First-principles data

r²SCAN-D4//ωB97X-D3(BJ) predicts that the gas-phase DEA reaction e⁻ + MoS → Mo⁻ + S (remark: not checked against measurements) has a thermochemical onset at 0 K of 3.50 eV.

RPBE ΔSCF on r²SCAN+rVV10 geometries gives a Pt atom (in C7H10Pt; bonded to 3 C, and to 3 Co of the surface) of reacted Pt(MeCp)Me3 (split into C7H10Pt (on Co) and 2 × CH3 (on Co)) on bare Co(0001) (coverage 1.19 per nm²) (remark: not checked against measurements; other products may be lower; less sure for a transition metal in a compound) a core-level Pt 4f7/2 binding-energy shift (relative to Pt bonded to 8 C in gaseous Pt(MeCp)Me3, after adding the adsorbate-free surface's work function) of -2.61 eV.

RPBE on rescaled rev-vdW-DF2 geometries predicts that a single bromine solute atom on a substitutional site 2.4 Å below the (111) surface of aluminum (Br does not stay on-site when relaxed) (remark: the same calculation in rev-vdW-DF2 missed its lab check on pure metals; a whole plane shifted sideways, so it may depend on the slab's size) has a Br-for-Al substitutional energy with μ(Br) = E(HBr, gas) − ½E(H₂, gas) and μ(Al) = E(solid Al) per atom of 2.09 eV and a solute segregation energy (zero at the corresponding site 4.7 Å deep, negative where this site is more stable) of -0.38 eV.

GGA-PBEsol gives Mg and Mo co-doped wurtzite GaN (12.5% and 4.17% of cation sites, respectively) (zero stress, one Ga₄₀Mg₆Mo₂N₄₈ special quasirandom structure (SQS)) (remark: not checked against measurements) a stiffened longitudinal acoustic velocity along c of 7.47 km/s.

ωB97X-D3(BJ) predicts that the gas-phase ligand exchange SiH2I2 + SiH2Cl2 → SiH2ClI + SiH2ClI has a length of the newly formed Si–Cl bond in the product of 2.04 angstrom, a product Mayer bond order for the newly created Si–Cl bond of 1.18, a length of the newly formed Si–I bond in the product of 2.41 angstrom, a product Mayer bond order for the newly created Si–I bond of 1.18 and a Hirshfeld charge on Si in the product of 0.30 e.

optB88-vdW//rev-vdW-DF2 gives the reaction Ti(N(CH3)2)2Cl2* → Ti(CH3NCH2)(N(CH3)2)Cl2* + H* on Al-terminated Al3Ti(110) (remark: the same calculation in rev-vdW-DF2 missed its lab check) a reaction barrier measured from the adsorbed reactant of 1.67 eV and an apparent activation energy relative to the gas-phase reactant of -0.56 eV.

GGA-PBEsol gives the Ru monomer on a monolayer of Nb strained pseudomorphically to W(110) (remark: not checked against measurements; the added element's arrangement is assumed) an activation energy for adatom hopping along the easiest direction of 0.636 eV.

r²SCAN+rVV10 predicts that the reaction O-H* + MoCl5 → O-MoCl4* + HCl at a full inhibitor layer of butyltrihydroxysilane (bound by Si(nBu)(OH)3 + H* → SiC4H11O2* + H2O; 2.8 per nm²) on a-SiO₂ slab with 4.1 surface OH per nm² (slab cell with a surface area of 1.45 nm²) (remark: one patch of a glass that a learned potential made; the slab has a lower form) has a transition-state Bader charge of the reacting O atom of -1.37 e, a transition-state Bader charge of the reacting H atom of 0.50 e, a transition-state Bader charge of the reacting Mo atom of 2.18 e and a transition-state Bader charge of the reacting Cl atom of -0.46 e.